Calculated properties

HSE06-D3(BJ)//r2SCAN+rVV10 gives the reaction O-H* + O-Sn(NMe2)3* → (O)2Sn(NMe2)2* + HNMe2 (later ligand exchange; following O-H* + Sn(NMe2)4 → O-Sn(NMe2)3* + HNMe2; the grafted Sn is bonded to one O of the surface) on low-cristobalite SiO2(101) carrying 4.9 single (Q³) SiOH groups per 100 Å² (1.63 nm² supercell) (remark: r2SCAN+rVV10 missed its lab check on barriers; a higher saddle may lie on the way; the saddle covers only a later part of the step; the saddle covers only part of the step) a reverse barrier (from the adsorbed products) of 0.33 eV.
rev-vdW-DF2//r2SCAN+rVV10 predicts that the etch step (*Si)3SiBr + HF(g) → (*Si)2SiBrF + *SiH (HF breaking the Si-Si back bond) on Si(111), with one Br on each top Si atom (1.15 nm² cell) (remark: r2SCAN+rVV10 missed its lab check on barriers; a higher saddle may lie on the way; other bonds change too; the product probably lies well above its usual form) has a reverse barrier of 1.46 eV.
ωB97M-V//r2SCAN+rVV10 gives the reaction GeH4(g) + H* → GeH3* + H2(g) (exchange with a surface group; the molecule's Ge atom gives one of its own H atoms to the leaving group, and takes the surface's) at a surface Sn atom next to Ge on hydrogen-terminated Ge(001)-2×1 surface (2.56 nm² surface cell) (remark: not checked against measurements; the path's product lies well above the lowest) a reverse barrier (from the adsorbed products) of 1.29 eV.
RPBE//r2SCAN+rVV10 gives the etch step (*Ge)2(*GeH)GeCl + Cl(g) → (*Ge)2GeCl2 + *GeH• (Cl• breaking the Ge-Ge dimer bond) on Ge(100)-(2×1), with one H on each dimer atom (1.28 nm² cell) (remark: r2SCAN+rVV10 missed its lab check on barriers; a barrierless path may exist; a lower path may exist; its electronic state is in doubt; semilocal DFT tends to lower or remove radicals' barriers; the etchant has already bound at the start; the saddle covers only part of the step; the saddle may be that of another motion) a reverse barrier of 0.14 eV.